First-principles data

Q: What does PET-MAD-S 1.6 (machine-learned potential) give for Al1 C1 La1 O1 (space group P6$_{3}$mc, hexagonal) (remark: without LO-TO splitting)?
A: The top zone-centre optical mode is 704 cm⁻¹.

Q: What does DFT-PBEsol give for La2 Mn2 O3 Te2 (space group I4/mmm, tetragonal) (-0.8% (100) biaxial strain)?
A: The theoretical energy gap is 0.00 eV.

Q: What does DFT-r2SCAN give for Sr2AlBiO6 (space group I4/m)?
A: The average volume per atom is 12.6 A^3/atom.

Task: estimate the WC result for Al1 As2 B1 (space group P$\bar{4}$m2, tetragonal) (+0.5% (001) biaxial strain).
Answer: theoretical E$_{g}$^dir 0.641 eV

Q: What does optB88-vdW give for Cd1 Mg2 Se4 Te2 Zn3 (space group P1, triclinic) (remark: doubtful: it includes the strain energy of another functional's geometry)?
A: The enthalpy of formation is -0.79 eV/atom.

Task: estimate the DFT (LDA) result for Al2 Ba1 Rh3 (space group P6/mmm, hexagonal) (same cell size and shape as BaRh$_{3}$Sn$_{2}$) (remark: doubtful: the k-mesh, or the interpolation on it, may be too coarse).
Answer: mean density of states in a window of roughly ±0.2 eV centred on E$_{F}$ 0.565 states/eV per atom

Q: What does DFT-r2SCAN give for zinc-blende BeS (space group F-43m) (+2% uniaxial strain along [110])?
A: The strain energy per atom is 2.946 meV per atom and the stress along the uniaxial loading direction (positive for tension) is 3.303 GPa.

Q: What does DFT-HSE06 give for B2 Co1 Ru1 Y1 (space group I$\bar{4}$m2, tetragonal)?
A: The theoretical energy gap is 0.00 eV.

Q: What does DFT-HSE06 give for H6 In1 Y1 (space group R$\bar{3}$m, rhombohedral)?
A: The mean density of states in a window of roughly ±0.2 eV centred on E$_{F}$ is 0.080 states/eV per atom.

Q: What does BEEF-vdW give for Al1 Au1 Ni1 Zr1 (space group P$\bar{3}$m1, trigonal)?
A: The theoretical energy gap is 0.00 eV.

Q: What does DFT-HSE06 give for stannite-type Cu$_{2}$ZnSiTe$_{4}$ (-0.75% [110] uniaxial strain)?
A: The average volume per atom is 26.8 A^3/atom.

Q: What does DFT (LDA) give for Au8 Sn1 (space group I4/mmm, tetragonal) (remark: doubtful)?
A: The mean density of states in a window of roughly ±0.2 eV centred on E$_{F}$ is 0.286 states/eV per atom.

Task: estimate the DFT-HSE06 result for Cd1 Cl2 Hg1 Tl2 (space group P$\bar{4}$m2, tetragonal) (remark: doubtful).
Answer: mean density of states in a window of roughly ±0.4 eV centred on E$_{F}$ 0.076 states/eV per atom

Task: estimate the DFT-HSE06 result for Cs1 Se1 Te1 Y1 (space group R3m, rhombohedral).
Answer: theoretical E$_{g}$^dir 2.586 eV

Q: What does HSE12s give for Ga1 Si1 Sr1 Zn2 (space group I4mm, tetragonal) (+0.8% [100] uniaxial strain)?
A: The average volume per atom is 20.1 A^3/atom.

Task: estimate the DFT-HSE06 result for O1 P2 Zr2 (space group C2/m, monoclinic) (-1% (100) biaxial strain).
Answer: average volume per atom 18.5 A^3/atom

Task: estimate the SevenNet-0 (machine-learned potential) result for Co1 Pb1 Ti2 (space group F$\bar{4}$3m, cubic) (same cell size and shape as Ti$_{2}$CoAl) (remark: without LO-TO splitting).
Answer: top zone-centre optical mode 234 cm⁻¹

Q: What does DFT-HSE06 give for Al2 B1 N2 P1 (space group Imm2, orthorhombic)?
A: The theoretical energy gap is 1.77 eV.

Task: estimate the DFT-r2SCAN result for InAl3PSb3 (space group R3m).
Answer: conduction-band effective mass 0.11 m_0

As measured, Ba1 F6 Si1 (R-3m) has a formation enthalpy of -2894 kJ/mol (298 K).
Task: estimate the DFT (LDA) result for Ba1 F6 Si1 (space group Fm$\bar{3}$m, cubic).
Answer: enthalpy of formation -3.67 eV/atom

Task: estimate the PBEsol+DMFT result for Co4 Ni1 Sc5 (space group P4/mmm, tetragonal) (+1.6% [100] uniaxial strain).
Answer: largest long-lived d-shell local moment in the paramagnetic state 0.328 μ_B, max. d-shell μ$_{inst}$ 1.444 μ_B and mass enhancement m*/m 1.564

Q: What does mBEEF give for Br5 Cl1 Rb2 Zr1 (space group I4mm, tetragonal) (remark: doubtful)?
A: The conduction-band effective mass is 2.01 m_0.

Task: estimate the PET-OMat-S+D3(BJ) (machine-learned potential) result for beta-GaSe (space group P6$_{3}$/mmc, hexagonal) (+2% (10$\bar{1}$0) biaxial strain).
Answer: lowest optical phonon frequency at Γ (imaginary shown as negative) 13.57 cm⁻¹

Q: What does DFT-r2SCAN give for Ca1 O8 Sr1 W2 (space group I$\bar{4}$, tetragonal)?
A: The lowest optical phonon frequency at Γ (imaginary shown as negative) is 78.46 cm⁻¹, the average high-frequency dielectric constant is 3.466, the isotropically averaged refractive index n(λ → ∞) is 1.862 and the birefringence (n$_{e}$ − n$_{o}$) is 0.010.